Simulation summary

Crystal; Case; Theory; Remark; Result
Si(001)/ScSi(010) heterointerface with C atoms occupying Si sites; 1.69·10¹⁴ at./cm²; HSE; "another sort of site lies lower; a lone dopant may differ; an idealized interface; the same calculation in r2SCAN failed its lab check"; "relative energy E_rel on an interior Si lattice site (main interface site taken as zero) 0.56 eV; E_rel (substitutional, Si atomic layer 3, main interface site = 0) 0.45 eV; relative energy E_rel on a lattice site in the 1st atomic plane of Si (main interface site taken as zero) 0.00 eV; energy of an interstitial at the interface relative to the main interface site -0.52 eV; energy change on moving the impurity from the main interface site to the Si site in the bulk of ScSi 1.41 eV"
Al substituting for Si at the sevenfold-coordinated CoSi2(001)/Si(001) interface; 1.69·10¹⁴ at./cm²; r²SCAN; "another sort of site lies lower; the contact is strongly strained; an idealized interface; this method failed its lab check"; "relative energy E_rel on an interior Si lattice site (main interface site taken as zero) 1.11 eV; energy at the substitutional site in the seventh Si atomic layer relative to the main interface site 1.05 eV; E_rel (substitutional, Si atomic layer 3, main interface site = 0) 0.69 eV; relative energy E_rel on a lattice site in the 1st atomic plane of Si (main interface site taken as zero) 0.37 eV; energy of an interstitial at the interface relative to the main interface site -0.58 eV; substitutional impurity energy on the silicon site in the second atomic plane of CoSi2, referenced to the principal interface site 0.00 eV"
Ga substituting for Si at the sevenfold-coordinated CoSi2(001)/Si(001) interface; 1.69·10¹⁴ at./cm²; r²SCAN; "another sort of site lies lower; a nearly equal site gives another shift; the contact is strongly strained; an idealized interface; this method failed its lab check"; "relative energy E_rel on an interior Si lattice site (main interface site taken as zero) 0.52 eV; energy at the substitutional site in the seventh Si atomic layer relative to the main interface site 0.45 eV; E_rel (substitutional, Si atomic layer 3, main interface site = 0) 0.10 eV; ΔE (substituting for Si in Si atomic layer 2, relative to the main interface site) 0.00 eV; relative energy E_rel on a lattice site in the 1st atomic plane of Si (main interface site taken as zero) 0.10 eV; energy of an interstitial at the interface relative to the main interface site -0.39 eV"
Pt in place of Zr at the interface of ZrB2(0001) on GaN(0001); 2.85×10¹⁴ per cm²; r²SCAN; "a lone dopant may differ; an idealized interface; this method failed its lab check on Si and Ge"; "impurity energy on the Zr sublattice in the first atomic plane of ZrB2, referenced to the principal interfacial site 0.00 eV; energy change on moving the impurity from the main interface site to the Zr site in the bulk of ZrB2 2.82 eV"
Te segregated at the SiO2/Si(001) interface on the Si site, roughened interface model; 1.69·10¹⁴ at./cm²; HSE; "energies inside the oxide are probably several eV too high; a lone dopant may differ; an idealized interface; this method failed its lab check"; "relative energy E_rel on an interior Si lattice site (main interface site taken as zero) 1.30 eV; relative total energy with the impurity replacing an interfacial Si atom, main interface site as zero 0.00 eV; relative total energy with the impurity replacing an interfacial O atom, main interface site as zero -0.05 eV; energy change on moving the impurity from the main interface site to the Si site in the bulk of SiO2 6.44 eV"
Ge(001)/NiGe(212) heterointerface with C atoms occupying Ge sites; 1.55·10¹⁴ at./cm²; r²SCAN; "another sort of site lies lower; the contact is strongly strained; a lone dopant may differ; an idealized interface; this method failed its lab check"; energy change on moving the impurity from the main interface site to the Ni site in the bulk of NiGe 0.69 eV
potassium interstitial defect at the interface of SiO2 with silicon (110), abrupt model; 1.59·10¹⁴ at./cm²; HSE; "another sort of site lies lower; a nearly equal site gives another shift; energies inside the insulator are largely the cost of charging the slab; a lone dopant may differ; an idealized interface; this method failed its lab check"; "energy of an interstitial in bulk Si relative to the main interface site 5.48 eV; relative total energy with the impurity replacing an interfacial O atom, main interface site as zero -0.45 eV; energy of an interstitial at the interface relative to the main interface site 0.00 eV"
Si(001)/TiSi(101) heterointerface with Ga atoms occupying Si sites; 1.69·10¹⁴ at./cm²; r²SCAN; "a nearly equal site gives another shift; an idealized interface; this method failed its lab check"; "relative energy E_rel on an interior Si lattice site (main interface site taken as zero) 0.92 eV; energy at the substitutional site in the seventh Si atomic layer relative to the main interface site 0.86 eV; E_rel (substitutional, Si atomic layer 3, main interface site = 0) 0.54 eV; relative energy E_rel on a lattice site in the 1st atomic plane of Si (main interface site taken as zero) 0.00 eV; impurity energy on the Si sublattice in the first atomic plane of TiSi, referenced to the principal interfacial site 0.06 eV; energy change on moving the impurity from the main interface site to the Si site in the bulk of TiSi 0.69 eV"
Al/Si junction, Al(001) on Si(001), with substitutional B on the Si site at the interface; 1.69·10¹⁴ at./cm²; HSE; "the contact is strongly strained; a lone dopant may differ; an idealized interface; the same calculation in r2SCAN failed its lab check"; "relative energy E_rel on an interior Si lattice site (main interface site taken as zero) 0.75 eV; E_rel (substitutional, Si atomic layer 3, main interface site = 0) 0.44 eV; relative energy E_rel on a lattice site in the 1st atomic plane of Si (main interface site taken as zero) 0.00 eV"
SiO2/Si(001) interface with C substituted for Si, modeled with a dimer; 1.69·10¹⁴ at./cm²; r²SCAN; "energies inside the oxide are probably several eV too high; an idealized interface; this method failed its lab check"; "relative energy E_rel on an interior Si lattice site (main interface site taken as zero) 0.87 eV; energy for Si-site substitution in the sixth atomic plane of Si with respect to the main interfacial site 0.79 eV; E_rel (substitutional, Si atomic layer 3, main interface site = 0) 0.68 eV; ΔE (substituting for Si in Si atomic layer 2, relative to the main interface site) 0.00 eV; relative energy E_rel on a lattice site in the 1st atomic plane of Si (main interface site taken as zero) 2.41 eV; energy change on moving the impurity from the main interface site to the Si site in the bulk of SiO2 5.54 eV"
B in place of Ge or Si at the interface of Si0.5Ge0.5 on Si(110); 1.19×10¹⁴ per cm²; r²SCAN; the alloy is an ordered stand-in; "substitutional impurity energy on the germanium site in the second atomic plane of Si0.5Ge0.5, referenced to the principal interface site 0.01 eV; energy change on moving the impurity from the main interface site to the Ge site in the bulk of Si0.5Ge0.5 -0.08 eV; energy change on moving the impurity from the main interface site to the Si site in the bulk of Si0.5Ge0.5 -0.06 eV"
interfacial H interstitial, PtSi(110) on Si0.5Ge0.5(111); 1.25·10¹⁴ at./cm²; HSE; "another sort of site lies lower; an idealized interface; the same calculation in r2SCAN failed its lab check"; "energy of the interstitial configuration in the interior of the Si0.5Ge0.5 layer, measured from the primary interface site 1.65 eV; energy of an interstitial at the interface relative to the main interface site 0.00 eV; energy of the interstitial configuration in the interior of the PtSi layer, measured from the primary interface site 1.58 eV"
Sb in place of Ge at the interface of TiGe2(010) on Ge(001); 1.24×10¹⁴ per cm²; r²SCAN; "the contact is strongly strained; an idealized interface; this method failed its lab check"; "relative energy E_rel on an interior Ge lattice site (main interface site taken as zero) 1.12 eV; energy at the substitutional site in the seventh Ge atomic layer relative to the main interface site 0.89 eV; E_rel (substitutional, Ge atomic layer 3, main interface site = 0) 0.41 eV; relative energy E_rel on a lattice site in the 1st atomic plane of Ge (main interface site taken as zero) 0.00 eV; substitutional impurity energy on the germanium site in the second atomic plane of TiGe2, referenced to the principal interface site 0.03 eV; energy change on moving the impurity from the main interface site to the Ge site in the bulk of TiGe2 0.38 eV"
W_Ti at the C54-TiSi2(010)/Si(001) interface; 1.35·10¹⁴ at./cm²; HSE; "the contact is strongly strained; an idealized interface; the same calculation in r2SCAN failed its lab check"; "substitutional impurity energy on the Ti site in the second atomic layer of C54-TiSi2, relative to the main interface site 0.00 eV; energy difference between X_Ti in bulk TiSi2 (C54) and the impurity at the main interface site (bulk minus interface) -0.01 eV"
interstitial F at the Al(001)/Ge(001) interface; 1.55·10¹⁴ at./cm²; r²SCAN; "another sort of site lies lower; a lone dopant may differ; an idealized interface; this method failed its lab check"; "energy of an interstitial in bulk Ge relative to the main interface site 1.72 eV; energy of an interstitial at the interface relative to the main interface site 0.00 eV; relative total energy with the impurity replacing an interfacial Al atom, main interface site as zero -0.11 eV; energy of an interstitial in bulk Al relative to the main interface site 1.02 eV; relative energy E_rel on an interior Al lattice site (main interface site taken as zero) 0.81 eV"
CoSi2(110) contact to Si(110) with nitrogen substituted for silicon at the interface; 1.59·10¹⁴ at./cm²; r²SCAN; "another sort of site lies lower; the contact is strongly strained; a lone dopant may differ; an idealized interface; this method failed its lab check"; "relative energy E_rel on an interior Si lattice site (main interface site taken as zero) 0.91 eV; energy of an interstitial in bulk Si relative to the main interface site 0.64 eV; substitutional impurity energy in the fifth atomic plane of silicon, referenced to the principal interfacial site 0.89 eV; E_rel (substitutional, Si atomic layer 3, main interface site = 0) 0.81 eV; ΔE (substituting for Si in Si atomic layer 2, relative to the main interface site) 0.65 eV; relative energy E_rel on a lattice site in the 1st atomic plane of Si (main interface site taken as zero) 0.00 eV"
Si(111)/NiSi(101) heterointerface with Ga atoms occupying Si sites; 1.95·10¹⁴ at./cm²; r²SCAN; "an idealized interface; this method failed its lab check"; "relative energy E_rel on an interior Si lattice site (main interface site taken as zero) 0.98 eV; energy for Si-site substitution in the sixth atomic plane of Si with respect to the main interfacial site 0.94 eV; E_rel (substitutional, Si atomic layer 3, main interface site = 0) 0.76 eV; relative energy E_rel on a lattice site in the 1st atomic plane of Si (main interface site taken as zero) 0.60 eV; impurity energy on the Si sublattice in the first atomic plane of NiSi, referenced to the principal interfacial site 0.00 eV; substitutional impurity energy on the silicon site in the second atomic plane of NiSi, referenced to the principal interface site 0.20 eV"
platinum atom replacing gold at the interface between Au(001) and the GaAs(001) substrate; 1.56·10¹⁴ at./cm²; HSE; "an idealized interface; the same calculation in r2SCAN failed its lab check on Si and Ge"; "relative energy E_rel on a lattice site in the 1st atomic plane of Au (main interface site taken as zero) 0.00 eV; relative energy E_rel on an interior Au lattice site (main interface site taken as zero) 0.41 eV"
Ge(111)/PdGe(001) heterointerface with P atoms occupying Ge sites; 1.2·10¹⁴ at./cm²; r²SCAN; "an idealized interface; this method failed its lab check"; "relative energy E_rel on an interior Ge lattice site (main interface site taken as zero) 1.20 eV; energy for Ge-site substitution in the sixth atomic plane of Ge with respect to the main interfacial site 1.03 eV; E_rel (substitutional, Ge atomic layer 3, main interface site = 0) 0.77 eV; relative energy E_rel on a lattice site in the 1st atomic plane of Ge (main interface site taken as zero) 0.38 eV; impurity energy on the Ge sublattice in the first atomic plane of PdGe, referenced to the principal interfacial site 0.00 eV; energy change on moving the impurity from the main interface site to the Ge site in the bulk of PdGe 0.73 eV"
Al- or Ga-site In at the Al0.5Ga0.5As-on-GaAs(001) interface; 1.56·10¹⁴ at./cm²; r²SCAN; -; "energy change on moving the impurity from the main interface site to the Al site in the bulk of Al0.5Ga0.5As 0.03 eV; energy change on moving the impurity from the main interface site to the Ga site in the bulk of Al0.5Ga0.5As -0.02 eV"
Si(111)/MoSi2(110) heterointerface with Bi atoms occupying Si sites; 1.95·10¹⁴ at./cm²; HSE; "the contact is strongly strained; a lone dopant may differ; an idealized interface; the same calculation in r2SCAN failed its lab check"; "relative energy E_rel on an interior Si lattice site (main interface site taken as zero) 1.08 eV; E_rel (substitutional, Si atomic layer 3, main interface site = 0) 0.89 eV; impurity energy on the Si sublattice in the first atomic plane of MoSi2, referenced to the principal interfacial site 0.00 eV; energy change on moving the impurity from the main interface site to the Si site in the bulk of MoSi2 3.84 eV"
Mg-for-Ga substitution at the Pt/GaAs interface, Pt(001) on GaAs(001); 1.56·10¹⁴ at./cm²; HSE; "an idealized interface; the same calculation in r2SCAN failed its lab check on Si and Ge"; "energy change on moving the impurity from the main interface site to the Ga site in the bulk of GaAs 0.74 eV; energy relative to the main interface site (Ga site, third atomic layer of GaAs) 0.00 eV"
Mg in place of Ge or Si at the interface of Si0.75Ge0.25 on Si(110); 1.19×10¹⁴ per cm²; r²SCAN; "another sort of site lies lower; the alloy is an ordered stand-in"; "impurity energy on the Ge sublattice in the first atomic plane of Si0.75Ge0.25, referenced to the principal interfacial site 0.04 eV; impurity energy on the Si sublattice in the first atomic plane of Si0.75Ge0.25, referenced to the principal interfacial site 0.00 eV; substitutional impurity energy on the silicon site in the second atomic plane of Si0.75Ge0.25, referenced to the principal interface site 0.00 eV; substitutional impurity energy on the germanium site in the second atomic plane of Si0.75Ge0.25, referenced to the principal interface site 0.01 eV; energy change on moving the impurity from the main interface site to the Ge site in the bulk of Si0.75Ge0.25 0.00 eV; energy of the interstitial configuration in the interior of the Si0.75Ge0.25 layer, measured from the primary interface site -0.08 eV"
S in place of As at the interface of TiN(001) on In0.5Ga0.5As(001); 1.44×10¹⁴ per cm²; HSE; "an idealized interface; the same calculation in r2SCAN failed its lab check on Si and Ge"; "energy change on moving the impurity from the main interface site to the As site in the bulk of In0.5Ga0.5As 1.29 eV; energy relative to the main interface site (As site, third atomic layer of In0.5Ga0.5As) 0.71 eV; impurity energy on the As sublattice in the first atomic plane of In0.5Ga0.5As, referenced to the principal interfacial site 0.00 eV"
H as an interstitial at the interface of Au(001) on InP(001); 1.43×10¹⁴ per cm²; r²SCAN; "an idealized interface; this method failed its lab check on Si and Ge"; "energy of the interstitial configuration in the interior of the InP layer, measured from the primary interface site 1.39 eV; energy of an interstitial at the interface relative to the main interface site 0.00 eV; relative energy E_rel on an interior Au lattice site (main interface site taken as zero) 0.70 eV; energy of an interstitial in bulk Au relative to the main interface site 0.62 eV"
F interstitial at the interface between GeO2 and the Ge(111) substrate; 1.79·10¹⁴ at./cm²; r²SCAN; "another sort of site lies lower; a nearly equal site gives another shift; energies inside the insulator are largely the cost of charging the slab; an idealized interface; this method failed its lab check"; "energy of an interstitial in bulk Ge relative to the main interface site 0.86 eV; energy of an interstitial at the interface relative to the main interface site 0.00 eV; relative total energy with the impurity replacing an interfacial O atom, main interface site as zero -0.22 eV; energy of the interstitial configuration in the interior of the GeO2 layer, measured from the primary interface site 1.44 eV; energy change on moving the impurity from the main interface site to the O site in the bulk of GeO2 1.12 eV"
interfacial Si occupying the Ga site at the Pt(110)/β-Ga2O3(100) contact; 1.89·10¹⁴ at./cm²; r²SCAN; "a lone dopant may differ; an idealized interface; this method failed its lab check on Si and Ge"; "substitutional impurity energy on the Ga site in bulk β-Ga2O3, relative to the main interface site 0.95 eV; energy relative to the main interface site for substitution of Ga in the 6th atomic layer of β-Ga2O3 1.54 eV; substitutional site energy on the Ga site in the fourth atomic layer of β-Ga2O3, relative to the main interface site 0.33 eV; E(X_Ga, second atomic layer, β-Ga2O3) − E(main interface site) 0.00 eV; substitutional site energy on the Ga site in the first atomic layer of β-Ga2O3, relative to the main interface site 1.07 eV"
H_i at the Au(001)/β-Ga2O3(100) interface; 2.83·10¹⁴ at./cm²; HSE; "a lone dopant may differ; an idealized interface; the same calculation in r2SCAN failed its lab check on Si and Ge"; "relative energy of the interstitial in the interior of β-Ga2O3, with the main interface site set to zero 1.31 eV; energy of an interstitial at the interface relative to the main interface site 0.00 eV; energy of an interstitial in bulk Au relative to the main interface site 0.64 eV"
S_Ge or S_Si at the Si0.5Ge0.5/Si(111) interface; 1.95·10¹⁴ at./cm²; r²SCAN; the alloy is an ordered stand-in; energy change on moving the impurity from the main interface site to the Ge site in the bulk of Si0.5Ge0.5 0.18 eV
GaP on Si(001) with N incorporated on Si sites at the interface; 1.69·10¹⁴ at./cm²; HSE; another sort of site lies lower; "relative energy E_rel on an interior Si lattice site (main interface site taken as zero) 0.55 eV; ΔE (substituting for Si in Si atomic layer 2, relative to the main interface site) 0.00 eV; energy of an interstitial at the interface relative to the main interface site -0.29 eV"
Si(001)/TaSi2(10-10) heterointerface with P atoms occupying Si sites; 1.12·10¹⁴ at./cm²; HSE; "the contact is strongly strained; an idealized interface; the same calculation in r2SCAN failed its lab check"; "relative energy E_rel on an interior Si lattice site (main interface site taken as zero) 1.06 eV; E_rel (substitutional, Si atomic layer 3, main interface site = 0) 0.53 eV; impurity energy on the Si sublattice in the first atomic plane of TaSi2, referenced to the principal interfacial site 0.00 eV; energy change on moving the impurity from the main interface site to the Si site in the bulk of TaSi2 0.53 eV"
Al0.25Ga0.75As on (001) GaAs with S substitution for As at the interface; 1.56·10¹⁴ at./cm²; r²SCAN; -; "energy change on moving the impurity from the main interface site to the As site in the bulk of GaAs 0.09 eV; relative energy when substituting for As in the 8th GaAs atomic layer (main interface site = 0) 0.09 eV; ΔE vs. main interface site (As site, GaAs atomic layer 4) 0.10 eV; substitutional impurity energy on the arsenic site in the second atomic plane of GaAs, referenced to the principal interface site 0.09 eV; impurity energy on the As sublattice in the first atomic plane of Al0.25Ga0.75As, referenced to the principal interfacial site 0.00 eV; energy change on moving the impurity from the main interface site to the As site in the bulk of Al0.25Ga0.75As 0.00 eV"